Simulation summary

r2SCAN predicts that ZrTaO$_4$ (P2$_1$/c, #14) has a total magnetic moment per atom of 0.1 μB/atom.